Computed values

- Rb₂S, film with its surfaces parallel to the (111) planes, about 9 Å thick, with K for the outermost Rb: DFT-r2SCAN E_vac − E_CBM 1.10 eV
- rhombohedral NbLiO₃ [No. 161], (112̄0) face, 7.8 Å film: DFT-PBE E_vac − E_CBM 4.12 eV; vs experiment: NbLiO3 (R3c): electron affinity 1.5 eV
- Ga₄In₂SeS₅, substitutional zinc impurity at the gallium site (site 1 of 4) in a sheet, 1 in 12: DFT-PBE E_vac − E_CBM 5.63 eV
- HgTe, film with its surfaces parallel to the (110) planes, about 7 Å thick: DFT (LDA) E_vac − E_CBM 4.13 eV
- BN [No. 187], atomically thin sheet, 2 layers: DFT-HSE06 (remark: doubtful) E_vac − E_CBM 0.86 eV; vs experiment: BN (cubic, F-43m): electron affinity -0.3 eV
- β-GaS, atomically thin sheet, 2 layers: PBE+D3 E_vac − E_CBM 3.96 eV
- Sn₃ZrSe₈ [No. 164], atomically thin sheet, 2 layers: DFT-HSE06 E_vac − E_CBM 5.66 eV
- ordered Hf₀.₅Ti₀.₅O₂ [No. 11], (010) face, 5.5 Å film: DFT-PBE E_vac − E_CBM 3.71 eV
- PbSbS₂Br [No. 12], (100) face, 20.5 Å film: DFT-PBEsol E_vac − E_CBM 4.25 eV
- GaLiS₂ [No. 33], (010) face, 7.9 Å film: DFT-PBEsol E_vac − E_CBM 3.48 eV
- 2H-WTe₂ [No. 194], atomically thin sheet, 4 layers: rev-vdW-DF2 E_vac − E_CBM 3.96 eV
- Pb₃S₂Se [No. 164], (112̄0) face, 8.4 Å film: DFT-PBE E_vac − E_CBM 3.38 eV